formula & space group & case & method & remark & volume per atom [Å³ per atom] \\
\hline
ordered Hg$_{0.5}$Zn$_{0.5}$S & R3m & under 6 GPa & PBE & - & 21.5 \\
ZnCd$_{5}$Te$_{6}$ & P31m & - & WC & - & 32.7 \\
MoHfS$_{4}$ & P$\bar{6}$m2 & - & PBE+D3(BJ) & - & 19.2 \\
ZrTi$_{5}$N$_{6}$ & C2/m & - & AM05 & - & 9.8 \\
In2PSb & P-4m2 & - & r²SCAN & - & 30.0 \\
ilmenite-type zinc metastannate & R$\bar{3}$ & (0001)-plane biaxial strain: +1% & PBEsol & - & 11.6 \\
MoHfP$_{2}$ & P$\bar{3}$m1 & - & PBE & - & 16.1 \\
PbCdTe$_{2}$ & R$\bar{3}$m & - & PBE & - & 31.7 \\
Ga$_{2}$B$_{2}$AsPSb$_{2}$ & Pm & - & PBE & - & 20.4 \\
BiVSe$_{4}$ & P2$_{1}$/m & P21/m symmetry prior to optimization & PBEsol & - & 28.3 \\
TaVS5 & I4mm & at 1 GPa & PET-OMAD-S (machine-learned potential) & - & 30.2 \\
Ti$_{2}$W$_{2}$Cu & Cm & uniaxial [010] strain of +1% & PBEsol & - & 15.1 \\
BiAlO$_{3}$ & R3m & - & PET-OMat-S (machine-learned potential) & - & 11.5 \\
PdTi$_{3}$Ge$_{2}$Si$_{2}$ & Pm & - & SevenNet-0 (machine-learned potential) & doubtful: it relaxed to a cell whose proportions differ from the given one's by over 8% & 16.4 \\
Ca2Hg2CTe & P-6 & - & PBE & - & 24.6 \\
InGa$_{2}$Sb$_{3}$ & P3m1 & - & PBEsol & - & 30.6 \\